Computed values

4H-carborundum (space group P63mc), V_C-As_Si associate, 4H polytype, charge 0, spin 1/2, on the hexagonal site of Si and the quasi-cubic site of C, about Cs symmetry, nucleus: Si with 4 C at 1.88 to 1.89 Å, 3.05 Å from the atom with the most spin | r2SCAN on HSE06 geometries | net spin within the atom's Voronoi cell: 0.017 electrons
monoclinic HfO2 (space group P21/c), Co on Hf's site, charge +1, spin 1, about C1 symmetry, nucleus: Co with 6 O at 1.83 to 2.06 Å, part of the defect and with the most spin | HSE06 (remark: a lower, rearranged state exists; the ground state is unsure) | net spin within the atom's Voronoi cell: 1.248 electrons | integrated s spin density inside the atomic PAW sphere: 0.007 electrons | p-orbital spin population in the atom's PAW sphere: 0.012 electrons | Nd↑ − Nd↓ in the atom's PAW sphere: 1.215 electrons
diamond cubic Si (space group Fd-3m), Mo on Si's site, charge -1, spin 1/2, about D2d symmetry, nucleus: Si with 4 Si at 2.35 to 2.36 Å, 5.94 Å from the atom with the most spin, mean of 4 alike | PBEsol on HSE06 geometries | net spin within the atom's Voronoi cell: 0.005 electrons
α-quartz silicon(IV) oxide (space group P3221), F_O-F_O associate, charge +1, spin 1/2, about C1 symmetry, nucleus: F with 1 Si at 1.59 Å, part of the defect, 2.68 Å from the atom with the most spin | HSE06 (remark: this charge is never the stable one) | net spin within the atom's Voronoi cell: 0.108 electrons | integrated s spin density inside the atomic PAW sphere: 0.005 electrons | p-orbital spin population in the atom's PAW sphere: 0.071 electrons
β-trisilicon tetranitride, V_N-C_N associate, charge +1, spin 1/2, on the N site with 3 Si at a mean 1.74 Å and the N site with 3 Si at a mean 1.74 Å, about C1 symmetry, nucleus: Si with 2 N at 1.74 Å and 1 C at 1.85 Å, 1.85 Å from the atom with the most spin | HSE06 (remark: this charge is never the stable one) | net spin within the atom's Voronoi cell: 0.005 electrons | integrated s spin density inside the atomic PAW sphere: -0.004 electrons | p-orbital spin population in the atom's PAW sphere: -0.008 electrons | Nd↑ − Nd↓ in the atom's PAW sphere: 0.007 electrons